Calculated properties

Mg2BeTe3 (Cmc21) by HSE -> calculated minimum direct energy gap 3.56 eV, calculated Eg (with SOC) 3.18 eV
MgCd3TeS3 (P3m1, trigonal) by HSE -> calculated minimum direct energy gap 0.92 eV, calculated Eg (with SOC) 0.61 eV
lanthanum gallium hafnium oxide (La3Ga5HfO14) (P321, trigonal) by HSE -> calculated minimum direct energy gap 5.61 eV
potassium sodium tantalum oxide (KNaTa2O6) (R3, rhombohedral) by HSE -> calculated minimum direct energy gap 3.76 eV, calculated Eg (with SOC) 3.63 eV
indium gallium titanium oxide (InGaTiO5) (P21/c, monoclinic) by r2SCAN+rVV10 -> calculated minimum direct energy gap 3.15 eV
C2SF6 (P21/m, monoclinic) by HSE -> calculated minimum direct energy gap 6.54 eV
barium mercury telluride (BaHgTe2) (P21/c, monoclinic) by r2SCAN+rVV10 -> calculated minimum direct energy gap 1.32 eV
WB6O12 (R-3) by HSE -> calculated minimum direct energy gap 5.14 eV, calculated Eg (with SOC) 4.87 eV
Be4TeS3 (Pmn21, orthorhombic) by HSE -> calculated minimum direct energy gap 3.99 eV
sodium barium bismuth telluride (NaBa7Bi3Te3) (R3, rhombohedral) by r2SCAN+rVV10 -> calculated minimum direct energy gap 1.33 eV
Cd2Ta2O7 (Fd-3m) by HSE -> calculated minimum direct energy gap 4.09 eV, calculated Eg (with SOC) 3.62 eV; vs measured: band gap 3.35 eV
sodium cadmium tantalum oxide (Na3Cd2TaO6) (C2/m, monoclinic) by HSE -> calculated minimum direct energy gap 4.07 eV
thallium lanthanum telluride (TlLaTe2) (R-3m, rhombohedral) by HSE -> calculated minimum direct energy gap 2.19 eV, calculated Eg (with SOC) 1.24 eV
manganese uranium nitride (MnU4N8) (P4/mmm, tetragonal) by HSE -> calculated minimum direct energy gap 0.56 eV
pyrochlore gadolinium zirconate by HSE -> calculated minimum direct energy gap 4.79 eV, ρ 6.87 g/cm^3, energy relative to the most stable decomposition products 15 meV atom⁻¹
sodium indium germanide (NaInGe2) (C2221, orthorhombic) by r2SCAN+rVV10 -> calculated minimum direct energy gap 0.89 eV